formula, space group, case, functional, result
MnRhPtAl, "F-43m, No. 216", -, HSE06 hybrid DFT, lowest optical phonon frequency at Γ (imaginary shown as negative) 161.1 cm-1
CuScSiTe4, "I-4, No. 82", -, r2SCAN meta-GGA, lowest optical phonon frequency at Γ (imaginary shown as negative) 42.89 cm-1
NbRu4Al3, "Pmmm, No. 47", -, SevenNet-0 (machine-learned potential), lowest optical phonon frequency at Γ (imaginary shown as negative) 64.85 cm-1
AlTe, Fm-3m, +0.75% uniaxial strain along [001], r2SCAN meta-GGA, lowest optical phonon frequency at Γ (imaginary shown as negative) 102.5 cm-1
RuRhAu2, "I-4m2, No. 119", -, DFT-LDA, lowest optical phonon frequency at Γ (imaginary shown as negative) 131.3 cm-1
MgCd2Zn2Te5, I-4m2, -, r2SCAN meta-GGA, lowest optical phonon frequency at Γ (imaginary shown as negative) 31.60 cm-1
ZrMoGe2Si2, C2/m, -, PET-OMAD-S (machine-learned potential), lowest optical phonon frequency at Γ (imaginary shown as negative) 149.8 cm-1
TiSe2, "P6_3mc, No. 186", (0001) in-plane biaxial strain of +0.8%, optB88-vdW, lowest optical phonon frequency at Γ (imaginary shown as negative) 27.82 cm-1
K2AcScSe4, "P2/m, No. 10", -, r2SCAN meta-GGA, lowest optical phonon frequency at Γ (imaginary shown as negative) 61.79 cm-1; mean clamped-ion dielectric constant 5.135; isotropically averaged refractive index n(λ → ∞) 2.266
Ge4S2Se5Te, "P3m1, No. 156", -, r2SCAN+rVV10, lowest optical phonon frequency at Γ (imaginary shown as negative) 12.98 cm-1
Na2LaTlI6, R3, at 3 GPa, GGA-PBEsol, lowest optical phonon frequency at Γ (imaginary shown as negative) 20.56 cm-1; mean clamped-ion dielectric constant 4.876; isotropically averaged refractive index n(λ → ∞) 2.208; optical birefringence (extraordinary minus ordinary) -0.014
BSiPN4, "R3, No. 146", -, PBEsol+D3, lowest optical phonon frequency at Γ (imaginary shown as negative) 161.6 cm-1